We ran r²SCAN on hexagonal Be (beryllium) (P6₃/mmc) and found that its L* value is 75, its CIELAB red-green coordinate a* is 0.00, its CIE 1976 b* coordinate is 0.00 and its CIELAB chroma is 0.00.
When Ra2PbSe3 (Immm) is calculated with HSE, the calculated Eg is 2.51 eV.
When rhombohedral La₂Mg₁₆Ru (R3m) is calculated with r²SCAN, the La 5d orbital occupancy per atom is 2.9, the centroid of the occupied La 5d PDOS (EF = 0) is -1.42 eV, the La 4f orbital occupancy per atom is 0.2, the centroid of the occupied La 4f PDOS (EF = 0) is -1.27 eV, the Ru 4d orbital occupancy per atom is 7.9 and the centroid of the occupied Ru 4d PDOS (EF = 0) is -1.68 eV.
We ran HSE on rhombohedral BaSeF₆ (R3̄m) and found that its calculated Eg is 5.20 eV.